Compound & Symmetry & System & Theory & Remark & Result \\
\hline
fragmentation of an isolated CF$_3$CHFCHF$_2$ molecule into CF$_3$CHF⁻ and CHF$_2$ upon electron attachment & - & parent molecule: 1,1,1,2,3,3-hexafluoropropane & CCSD(T)//ωB97X-D3(BJ) & not checked against measurements & 0 K thermochemical limit for the reaction 2.46 eV \\
Mo1 P1 & P$\bar{6}$m2, no. 187 & unsupported 1.75-nm-thick nanosheet with (0001) faces, made, 11 atomic layers, Mo-terminated on both sides, ordered O adlayer of 5.5 atoms/nm² on the top surface, T = 300 K, transport along [11$\bar{2}$0] & PBEsol on rescaled r²SCAN geometries & not checked against measurements & Sharvin conductance per unit width 11.9 G₀/nm; ballistic conductance per unit area 0.529 ×10¹⁵ S/m²; Sharvin conductance per unit area relative to the bulk value 0.842; conductivity ratio σ/σ$_{bulk}$ assuming equal, constant relaxation times 0.518; ballistic conductance normalised by that of the bare film for the same transport direction 0.848 \\
C_ad on RhAl(110) (mixed Al/Rh termination) & - & C coverage 1.3 atoms/nm², lowest-energy site & rev-vdW-DF2 & - & C vibrational frequency (lowest of three modes, frozen lattice) 140 1/cm; middle of the three vibrational frequencies of C (host atoms fixed) 587 1/cm; highest of three vibrational eigenfrequencies with only the C atom free to move 623 1/cm \\
gas-phase reaction TiCp(OMe)3 + H2O → TiCp(OH)(OMe)2 + MeOH & - & - & CCSD(T)//PBE0-D3(BJ) & not checked against measurements & 298 K reaction enthalpy 13.3 kJ/mol \\
the gas-phase ion-pair formation e⁻ + InMe(NMe3) → InMe⁻ + NMe3⁺ + e⁻ & - & - & B2GP-PLYP-D3(BJ)//ωB97X-D3(BJ) & not checked against measurements & 0 K thermochemical limit for the reaction 8.12 eV \\
Ta & Im-3m & C trapped at a vacancy, C next to 6 Ta & r²SCAN+rVV10 on rescaled r²SCAN geometries & not checked against measurements & binding energy E$_b$ between the vacancy and the C interstitial (zero-point vibrations omitted, positive if binding is favourable) 0.45 eV; zero-point-corrected vacancy binding energy E$_{bind}$ of interstitial C (ZPE from r2SCAN, positive when binding is favorable) 0.45 eV \\
Si & Fd$\bar{3}$m, no. 227 & interstitial Cu in the core of the full 60° dislocation, Burgers vector 1/2⟨110⟩, line along ⟨110⟩, glide plane (111), core structure: glide set, with a 5/7 ring and its core atoms paired along the line, one defect per 15.4 Å of line & r²SCAN & - & Cu nearest-neighbour distance at the dislocation core (q = +1) 2.35 angstrom; Loewdin partial charge of the copper atom at the dislocation core, for overall defect charge +1 0.79 e; distance r from the core center, most stable site, charge state +1 1.5 angstrom; Voronoi excess volume, before segregation, of its most favourable core site at charge +1 3.6 % \\
amorphous InZnO_x (In/Zn = 1/3) & - & Zn atom (bonded to 4 O; 3.57 Å from the defect) at an O vacancy (charge +2; the missing O was bonded to 4 Zn; nearest metals Zn at 2.4 Å, Zn at 2.5 Å, Zn at 2.6 Å, Zn at 2.6 Å and Zn at 3.3 Å) & r²SCAN & such values missed their lab check; a learned potential made the glass; includes a lasting rearrangement of the glass; the sign means little, as η is near 1 & C_Q (e²qQ/h) of ⁶⁷Zn 20.6 MHz; EFG tensor asymmetry 0.91 \\
In-Ga-Zn oxide (amorphous, 1:1:2 metal atomic ratio) & - & O atom (neighbours Zn at 1.88 Å (which has 4 O), In at 2.13 Å (5 O), In at 2.26 Å (6 O), In at 2.48 Å (6 O)), pristine structure from quench run 2, 1 eV line broadening, absolute energy scale set by the measured peak of ZnO & r²SCAN with half a core hole & such values missed their lab check; a learned potential made the glass & photon energy at which the O K-edge absorption cross section first reaches 0.25 Mb 531.17 eV; normalized first moment of the O K-edge XAS spectrum over 528–548 eV 538.44 eV; 1st peak energy in O K-XANES (of 4 peaks) 532.9 eV; photon energy of O K-edge absorption peak 2 of 4 536.0 eV; energy position of peak 3 of 4 in the O K-edge absorption spectrum 538.4 eV; energy of the 4th of 4 peaks in the oxygen K-edge X-ray absorption spectrum 545.9 eV \\
vacancy formed by removing one surface Al atom from Al-terminated C2/m CuAl(110) & - & ideal surface cut, minimum-energy termination, setting with β = 125° & RPBE & not checked against measurements; a lower form of the defect may exist; this ideal face wouldn't be stable in equilibrium & E$_f$^eff at 300 °C (relative to stoichiometric bulk) 0.22 eV \\
amorphous InZnO_x (In/Zn = 1/2) & - & O atom (neighbours Zn at 1.92 Å (which has 3 O), Zn at 1.96 Å (4 O), Zn at 2.03 Å (4 O), Zn at 2.06 Å (5 O); 2.75 Å from the defect) at an O vacancy (charge +2; the missing O was bonded to 1 In and 3 Zn; nearest metals In at 2.3 Å, Zn at 2.4 Å, Zn at 2.5 Å, Zn at 2.7 Å and Zn at 3.3 Å) & LAK on r²SCAN geometries & such values missed their lab check; a learned potential made the glass & ¹⁷O quadrupolar coupling constant C_Q 3.19 MHz; EFG tensor asymmetry 0.15 \\
m-HfO$_2$ & - & Fe$_\text{Hf}$ center, charge +1, spin 5/2, about C1 symmetry, nucleus: O with 1 Fe at 1.80 Å and 2 Hf at 2.15 to 2.19 Å, 1.8 Å from the atom with the most spin & PBEsol on HSE06 geometries & not a gapped ground state in this method & isotropic ¹⁷O HFCC -4.40 MHz; anisotropic part b of the ¹⁷O hyperfine interaction (A∥ = a$_{iso}$ + 2b) -4.55 MHz; eQV_zz/h at the ¹⁷O nucleus -3.67 MHz; Voronoi spin population of the atom 0.228 electrons \\
Ga$_2$O$_3$ with an amorphous structure & - & Ga atom (bonded to 4 O; 3.02 Å from the defect) at interstitial H (charge -1; as H on metal; nearest metals Ga at 1.5 Å, Ga at 2.9 Å, Ga at 2.9 Å, Ga at 3.0 Å and Ga at 3.0 Å) & r²SCAN & such values missed their lab check; a learned potential made the glass; usually not the lowest form at this charge; includes a lasting rearrangement of the glass; the sign means little, as η is near 1 & C_Q (e²qQ/h) of ⁷¹Ga 8.7 MHz; EFG tensor asymmetry 0.94 \\
a-Al$_2$O$_3$ with OH coverage of 7.2 nm⁻² & - & F atom (in ClF; bonded to Cl) of reacted ClF3 (split into ClFO (with O from the slab, with no bond to the surface) and 2 × F (on Al)), surface coverage 0.90 nm⁻² & r²SCAN on r²SCAN+rVV10 geometries & one small patch, and a learned potential made the glass; the surface is metastable, as it has a lower form; other products may be lower; less sure, as electrons probably drifted into a level that the hole pulls down & final-state Bader charge of F, including the core-hole charge 0.11 e; Bader electron gain ΔN of the adsorbate in response to core ionization (overestimates the transferred charge) 0.43 \\
amorphous SiO$_2$ with 4.1×10¹⁴ OH/cm² & - & tetrakis(dimethylamido)hafnium adsorbed on a full inhibitor layer of tris(dimethylamino)(methyl)silane (bound by SiMe(NMe2)3 + H* → SiC5H15N2* + C2H7N; 1.4 per nm²), less one molecule per cell,, in-plane cell area 1.45 nm² & transition-state theory on HSE06-D3(BJ)//r²SCAN+rVV10 & not checked against measurements; one patch of a glass that a learned potential made; the slab has a lower form; with estimated vibrations & Arrhenius E$_a$ for molecular desorption at 250 °C 1.22 eV; log10(k$_{des}$/s⁻¹) for molecular desorption at 150 °C 4.6; log10(k$_{des}$/s⁻¹) for molecular desorption at 250 °C 7.4; log10(k$_{des}$/s⁻¹) for molecular desorption at 350 °C 9.2 \\
a parallel bilayer of WS2 sliding from AbA BcB to AbA CaC stacking & - & at +4% biaxial strain, sites lettered from the bottom, anions in capitals & optB86b-vdW & not checked against measurements; sensitive to the choice of valence shells & interlayer binding energy per unit area 24.16 meV/Å^2; E$_{barrier}$ for interlayer sliding 16.94 meV per unit cell; sliding barrier per area ΔE/A 1.802 meV/Å^2; maximum interlayer shear stress 480 MPa \\